Compound; Symmetry; Case; Functional; Remark; Result
AlIn₅P₆; Pm; ε_biax = +0.5% in the (001) plane; PBE; -; "longest distance from In to its first shell of neighbours 2.628 Å; strain normal to the (001) plane -0.272 %"
Ca2MoFeSi2; P-4m2; -; PBE; -; calculated band gap 0.00 eV
ordered Ca₀.₅Sr₀.₅TiO₃; Pmm2; +0.75% [100] uniaxial strain; PBE; -; "longest distance from Ca to its first shell of neighbours 2.441 Å; mean transverse strain -0.347 %"
Bi₂SiZn; P3m1; -; LDA; doubtful: it includes the strain energy of another functional's geometry; formation energy 0.33 eV/atom
GaYN2; P3m1; -; PBE; -; "shear modulus (Hill average) 37.60 GPa; Young's modulus (Hill average) 102.0 GPa; elastic constant C11 174.8 GPa; elastic constant C12 82.81 GPa; elastic constant C13 94.74 GPa"
In2AlP3; P-3m1; -; PBEsol; -; density of states within about 0.2 eV of the Fermi level 0.474 states/eV per atom
CrPtS₄; P2/m; -; rVV10; -; volume 18.4 Å³/atom
dolomite-type B₂MgO₆Sn; -; -; r2SCAN; -; mean electron effective mass 0.68 m_e
ordered Cd₀.₅Zn₀.₅O; P3m1; ε_biax = -1% in the (0001) plane; PBE; -; strain normal to the (0001) plane 0.916 %
alpha-titanium nitride bromide; Pmmn; -; PBE+D3(BJ); doubtful; mean electron effective mass 0.29 m_e
CdMg₂O₆Zn₃; P3m1; -; PBEsol; -; "lattice constant a 3.296 Å; lattice constant c 15.98 Å; density 5.004 g/cm³; mean distance to the nearest neighbour 1.988 Å"
Ge₂Si₂TiV; F222; -; PET-MAD-S 1.6 (machine-learned potential); -; volume 14.1 Å³/atom
HfCrN2; P-6m2; -; r2SCAN+rVV10; doubtful; density of states within about 0.2 eV of the Fermi level 0.339 states/eV per atom
cupric oxide (CuO); -; two-dimensional crystal, keeping the SnO lattice; r2SCAN+D3(BJ); -; work function 5.86 eV
AlAs₂Ga₂Sb; P3m1; -; MACE-MPA-0 (machine-learned potential); without LO-TO splitting; highest zone-center phonon frequency 325 cm-1
CHfNZr; P2/m; -; PBEsol; -; "shortest distance from N to its first shell of neighbours 2.298 Å; longest distance from N to its first shell of neighbours 2.304 Å"